Simulation summary

We ran a collision-limit estimate on PBE0-D3(BJ) on the gas-phase reaction AlMe2Cl(OH2) → AlMe2Cl + H2O (remark: not checked against measurements) and found that its log10 of an upper bound on the high-pressure rate constant in s⁻¹ (200 °C) is 8.2, its log10 of an upper bound on the high-pressure rate constant in s⁻¹ (300 °C) is 9.6 and its log10 of an upper bound on the high-pressure rate constant in s⁻¹ (400 °C) is 10.6.
We ran ωB97M-V/SMD//B3LYP-D4 with no outer waters on the stepwise complex formation reaction [InCl(H2O)5]²⁺ + Cl⁻ ⇌ [InCl2(H2O)4]⁺ + H2O in aqueous medium (remark: this method missed its lab check; the method's mean absolute error on like measurements is 8.1 log units) and found that its log10 of the binding constant at 25 °C is 12.2 and its standard Gibbs energy of reaction at 25 °C is -69.9 kJ/mol.
When interstitial C in α-Al2O3 in R-3c (charge +3, spin 1/2, about C1 symmetry, nucleus: Al with 6 O at 1.83 to 2.05 Å, 2.36 Å from the atom with the most spin) is calculated with PBEsol on HSE06 geometries (remark: a lower, rearranged state exists), the quadrupole coupling eQVzz/h of ²⁷Al is 4.57 MHz and the net spin on the atom (in its Voronoi cell) is 0.007 electrons.
We ran ωB97M-V//ωB97X-D3(BJ) on the abstraction reaction MoOF4 + CH3 → MoOF3 + CH3F in the gas phase (remark: this method missed its lab check on transition metals' reaction enthalpies) and found that its reaction enthalpy at 298 K is -49.3 kJ/mol, its Gibbs energy of reaction at 100 °C and 1 bar is -64.1 kJ/mol, its Gibbs energy of reaction at 200 °C and 1 bar is -67.1 kJ/mol, its Gibbs energy of reaction at 300 °C and 1 bar is -69.7 kJ/mol and its Gibbs energy of reaction at 400 °C and 1 bar is -72.1 kJ/mol.
We ran harmonic transition-state theory on RPBE//rev-vdW-DF2 on the PO(a) → O(a) + P(a) dissociation step on the Mo(321) facet and found that its log10 of the forward rate constant in s⁻¹ (200 °C) is 12.8, its log10 of the forward rate constant in s⁻¹ (300 °C) is 12.8, its log10 of the forward rate constant in s⁻¹ (400 °C) is 12.8 and its log10 of the backward rate constant in s⁻¹ (300 °C, per site at unit coverages) is 0.6.
We ran HISS on Ni_Al in wurtzite aluminum nitride in P6_3mc, No. 186 (net spin 2 μB at charge +1 and 3 μB at charge 0) and found that its mass-weighted displacement ΔQ between the charge states (+1/0) is 1.08 amu^½ Å and its largest displacement of an atom between the charge states (+1/0) is 0.09 Å.
When an O atom (in C2H5O3Zn; bonded to O and C) of the adsorbed product of the step O-ZnEt* + O3 → O-Zn(CH2CH2-OOOH)* (earlier: ZnEt2 binds at O-H and loses Et as C2H6) on hydroxylated (0001) slab of wurtzite ZnO (bridging OH: 5.6 nm⁻²) (coverage 0.92 per nm²) is calculated with r2SCAN ΔSCF on r2SCAN+rVV10 geometries (remark: its lab check passed, but had no case like this; the slab has an unscreened polarization field; the slab's own field lowers the top's lines by roughly 0.2 eV against the substrate's; the product may have lower forms), the initial-state part of the O 1s shift (relative to the substrate's own line) is 2.98 eV.
We ran rev-vdW-DF2//r2SCAN+rVV10 on Zr(NMe2)4 adsorbed on bare rutile SnO2(110) (coverage 0.78 per nm², intact) (remark: not checked against measurements; its spin isn't that in which it was relaxed; the gap nearly closes, so it's sensitive to the cell and method; depends on the slab's thickness) and found that its adsorption energy (negative if bound) is -3.86 eV.